Computed values

| formula | symmetry | functional | result |
|---|---|---|---|
| Y₂NiPdO₆ | P2₁/c | r2SCAN+U | max. phonon frequency 646 cm^-1; zone-center wavenumber νLO of the highest longitudinal mode 646 cm^-1; average phonon frequency 343 cm^-1; first-moment Debye temperature 658 K; largest gap in the phonon spectrum 11 cm^-1; vibrational energy at 0 K 63.8 meV/atom |
| Cu₂As₂Se₅ | C2/m | r2SCAN+rVV10 | max. phonon frequency 282 cm^-1; average phonon frequency 137 cm^-1; first-moment Debye temperature 262 K; largest gap in the phonon spectrum 26 cm^-1; vibrational energy at 0 K 25.4 meV/atom; isochoric specific heat capacity (298 K) 0.319 kJ/(kg K) |
| Sm₃WO₆(BO₃) | P6₃ | r2SCAN | max. phonon frequency 1362 cm^-1; zone-center wavenumber νLO of the highest longitudinal mode 1362 cm^-1; average phonon frequency 406 cm^-1; first-moment Debye temperature 778 K; largest gap in the phonon spectrum 322 cm^-1; vibrational energy at 0 K 75.4 meV/atom |
| KAl(BH4)4 | Fddd | r2SCAN | max. phonon frequency 2586 cm^-1; average phonon frequency 1099 cm^-1; first-moment Debye temperature 2109 K; largest gap in the phonon spectrum 762 cm^-1; vibrational energy at 0 K 204.4 meV/atom; isochoric specific heat capacity (298 K) 1.73 kJ/(kg K) |
| Ba4AgCuO6 | Cmcm | r2SCAN | max. phonon frequency 610 cm^-1; zone-center wavenumber νLO of the highest longitudinal mode 610 cm^-1; average phonon frequency 233 cm^-1; first-moment Debye temperature 447 K; largest gap in the phonon spectrum 11 cm^-1; vibrational energy at 0 K 43.4 meV/atom |
| AgCu₂VSe₄ | P4̄2m | r2SCAN | max. phonon frequency 349 cm^-1; zone-center wavenumber νLO of the highest longitudinal mode 344 cm^-1; average phonon frequency 165 cm^-1; first-moment Debye temperature 316 K; largest gap in the phonon spectrum 90 cm^-1; vibrational energy at 0 K 30.6 meV/atom |
| C₃H₁₁AlOSi | C2/c | r2SCAN+rVV10 | max. phonon frequency 3120 cm^-1 |
| SrRuTeO₆ | P312 | r2SCAN | max. phonon frequency 702 cm^-1; zone-center wavenumber νLO of the highest longitudinal mode 696 cm^-1; average phonon frequency 360 cm^-1; first-moment Debye temperature 691 K; largest gap in the phonon spectrum 42 cm^-1; vibrational energy at 0 K 66.9 meV/atom |